{"formula": "SmCo₄B₄ (samarium cobalt boride)", "sg": "P4₂/n, No. 86", "case": "Hᵢ", "xc": "DFT-r2SCAN", "remark": "4f moments left out", "binding energy Eb of one inserted H atom [eV]": -0.53, "volume occupied by a single inserted H atom [Å3]": 2.6, "ΔM_tot of the cell on adding one H atom [Bohr magnetons]": 1.08}
{"formula": "TbAuGa₂ intermetallic", "sg": "Cmcm, No. 63", "case": "Hᵢ", "xc": "DFT-r2SCAN", "remark": "4f moments left out", "binding energy Eb of one inserted H atom [eV]": -0.40, "volume occupied by a single inserted H atom [Å3]": 8.2, "ΔM_tot of the cell on adding one H atom [Bohr magnetons]": 0.00}
{"formula": "MgCu₅ intermetallic", "sg": "F4̄3m, No. 216", "case": "Hᵢ", "xc": "DFT-r2SCAN", "binding energy Eb of one inserted H atom [eV]": -0.26, "volume occupied by a single inserted H atom [Å3]": 3.1, "ΔM_tot of the cell on adding one H atom [Bohr magnetons]": 0.00}
{"formula": "Heusler LiNi₂Sn", "case": "Hᵢ", "xc": "DFT-r2SCAN", "binding energy Eb of one inserted H atom [eV]": -0.36, "volume occupied by a single inserted H atom [Å3]": 4.2, "ΔM_tot of the cell on adding one H atom [Bohr magnetons]": 0.00}
{"formula": "Nb₂Mo₂AlC₃ (niobium molybdenum aluminum carbide)", "sg": "P6₃/mmc, No. 194", "case": "Hᵢ", "xc": "DFT-r2SCAN", "binding energy Eb of one inserted H atom [eV]": -0.46, "volume occupied by a single inserted H atom [Å3]": 2.7, "ΔM_tot of the cell on adding one H atom [Bohr magnetons]": 0.00}
{"formula": "epsilon-Ag₃Sn", "sg": "Pmmn, No. 59", "case": "Hᵢ", "xc": "DFT-r2SCAN", "binding energy Eb of one inserted H atom [eV]": -0.92, "volume occupied by a single inserted H atom [Å3]": 6.3, "ΔM_tot of the cell on adding one H atom [Bohr magnetons]": 0.00}
{"formula": "Hf₄AuC₂N", "sg": "R3̄m, No. 166", "case": "Hᵢ", "xc": "DFT-r2SCAN", "binding energy Eb of one inserted H atom [eV]": 0.30, "volume occupied by a single inserted H atom [Å3]": 3.3, "ΔM_tot of the cell on adding one H atom [Bohr magnetons]": 0.00}
{"formula": "Pd₃Pb₂As (palladium lead arsenide)", "sg": "Cmc2₁, No. 36", "case": "Hᵢ", "xc": "DFT-r2SCAN", "binding energy Eb of one inserted H atom [eV]": -0.50, "volume occupied by a single inserted H atom [Å3]": 6.4, "ΔM_tot of the cell on adding one H atom [Bohr magnetons]": 0.00}
{"formula": "Ga₂Ti₅N₃ (gallium titanium nitride)", "sg": "R3̄m, No. 166", "case": "Hᵢ", "xc": "DFT-r2SCAN", "binding energy Eb of one inserted H atom [eV]": -0.27, "volume occupied by a single inserted H atom [Å3]": 0.4, "ΔM_tot of the cell on adding one H atom [Bohr magnetons]": 0.00}
{"formula": "YMgCu₁₀ intermetallic", "sg": "Pmmm, No. 47", "case": "Hᵢ", "xc": "DFT-r2SCAN", "binding energy Eb of one inserted H atom [eV]": 0.01, "volume occupied by a single inserted H atom [Å3]": 2.2, "ΔM_tot of the cell on adding one H atom [Bohr magnetons]": 0.00}
{"formula": "ScRh₄Cd₃ intermetallic", "sg": "I4/mmm, No. 139", "case": "Hᵢ", "xc": "DFT-r2SCAN", "binding energy Eb of one inserted H atom [eV]": 0.28, "volume occupied by a single inserted H atom [Å3]": 3.5, "ΔM_tot of the cell on adding one H atom [Bohr magnetons]": 0.00}
{"formula": "fcc Ca", "sg": "Fm3̄m, No. 225", "case": "Hᵢ", "xc": "DFT-r2SCAN", "binding energy Eb of one inserted H atom [eV]": 0.80, "volume occupied by a single inserted H atom [Å3]": 1.4, "ΔM_tot of the cell on adding one H atom [Bohr magnetons]": 0.00}
{"formula": "Ta₆V₇ intermetallic", "sg": "R3̄m, No. 166", "case": "Hᵢ", "xc": "DFT-r2SCAN", "binding energy Eb of one inserted H atom [eV]": 0.59, "volume occupied by a single inserted H atom [Å3]": 2.8, "ΔM_tot of the cell on adding one H atom [Bohr magnetons]": 0.00}
{"formula": "BaNiGe (barium nickel germanide)", "sg": "Pnma, No. 62", "case": "Hᵢ", "xc": "DFT-r2SCAN", "binding energy Eb of one inserted H atom [eV]": 0.24, "volume occupied by a single inserted H atom [Å3]": 4.7, "ΔM_tot of the cell on adding one H atom [Bohr magnetons]": 0.00}
{"formula": "VRh₁₈Zn₁₀B₈ (vanadium rhodium zinc boride)", "sg": "P4/mbm, No. 127", "case": "Hᵢ", "xc": "DFT-r2SCAN", "binding energy Eb of one inserted H atom [eV]": -0.20, "volume occupied by a single inserted H atom [Å3]": 4.1, "ΔM_tot of the cell on adding one H atom [Bohr magnetons]": -0.11}
{"formula": "epsilon-Cu3Sn", "sg": "Pmmn", "case": "interstitial H", "xc": "DFT-r2SCAN", "binding energy Eb of one inserted H atom [eV]": -0.79, "volume occupied by a single inserted H atom [Å3]": 4.1, "ΔM_tot of the cell on adding one H atom [Bohr magnetons]": 0.00}
{"formula": "MgCuGa", "sg": "Amm2", "case": "interstitial H", "xc": "DFT-r2SCAN", "binding energy Eb of one inserted H atom [eV]": -0.23, "volume occupied by a single inserted H atom [Å3]": 3.4, "ΔM_tot of the cell on adding one H atom [Bohr magnetons]": 0.00}
{"formula": "CaGd₄O₇ (calcium gadolinium oxide)", "sg": "P1̄, No. 2", "case": "Hᵢ", "xc": "DFT-r2SCAN", "binding energy Eb of one inserted H atom [eV]": -2.01, "volume occupied by a single inserted H atom [Å3]": 0.5, "ΔM_tot of the cell on adding one H atom [Bohr magnetons]": -1}
{"formula": "Pd₇AgAs₂ (palladium silver arsenide)", "sg": "I4/mmm, No. 139", "case": "Hᵢ", "xc": "DFT-r2SCAN", "binding energy Eb of one inserted H atom [eV]": -0.09, "volume occupied by a single inserted H atom [Å3]": 2.9, "ΔM_tot of the cell on adding one H atom [Bohr magnetons]": 0.00}
{"formula": "Gd3AlO6", "sg": "Cmc21", "case": "interstitial H", "xc": "DFT-r2SCAN", "binding energy Eb of one inserted H atom [eV]": -2.33, "volume occupied by a single inserted H atom [Å3]": 1.6, "ΔM_tot of the cell on adding one H atom [Bohr magnetons]": -1}
{"formula": "Ag2P3", "sg": "C2/m", "case": "interstitial H", "xc": "DFT-r2SCAN", "binding energy Eb of one inserted H atom [eV]": -1.12, "volume occupied by a single inserted H atom [Å3]": 9.2}
{"formula": "Zr₂CoCuSn₂ intermetallic", "sg": "I4̄2d, No. 122", "case": "Hᵢ", "xc": "DFT-r2SCAN", "remark": "may include the filling of a band", "binding energy Eb of one inserted H atom [eV]": -0.35}
{"formula": "GaPb4", "sg": "I4/m", "case": "interstitial H", "xc": "DFT-r2SCAN", "remark": "in a cell of 10 atoms", "binding energy Eb of one inserted H atom [eV]": -0.55, "volume occupied by a single inserted H atom [Å3]": 7.2}
{"formula": "ordered Sc₁.₅In₀.₅N", "sg": "P6₃/mmc, No. 194", "case": "Hᵢ", "xc": "DFT-r2SCAN", "binding energy Eb of one inserted H atom [eV]": 0.15, "volume occupied by a single inserted H atom [Å3]": 2.3, "ΔM_tot of the cell on adding one H atom [Bohr magnetons]": 0.00}